* rutile SnO2 (P42/mnm), carbon-for-oxygen substitution, defect charge -1, point group C2v: HSE06 at r2SCAN's lattice ⟨d(C–Sn)⟩ over 3 Sn neighbors of the defect C 2.071 Å